Calculated properties

compound & system & method & remark & binding energy relative to the free atom (positive = bound) [eV] \\
\hline
a single Ni adatom on β-Si3N4(10-10) with 4.5 NH2 and 4.5 NH per nm² & unreacted with the surface & PBEsol & the same calculation in r2SCAN+rVV10 missed its lab check; may include a change of the surface itself; an atom lies within the surface & 2.59 \\
a single Nb adatom on Si(111), with one CH3 on each top Si atom & unreacted with the surface & HSE06+D3(BJ)//r²SCAN+rVV10 & the same calculation in r2SCAN+rVV10 missed its lab check; an atom lies within the surface & 2.97 \\
W_1 on clean GaAs(110) & surface reactions not excluded & rev-vdW-DF2 & the same calculation in r2SCAN+rVV10 missed its lab check; may include a change of the surface itself; an atom lies within the surface; it reacts with the surface, and a lower structure may well be missing & 5.56 \\
one adsorbed Re atom on an Cu(111) substrate & not reacted with the substrate & r²SCAN+rVV10 & this method missed its lab check & 3.13 \\
single Ni adatom on clean Ge(100)-p(2×2) with buckled dimers & surface reactions not excluded & rev-vdW-DF2 & the same calculation in r2SCAN+rVV10 missed its lab check; an atom lies within the surface; it reacts with the surface, and a lower structure may well be missing; the program warned about an electronic state & 4.86 \\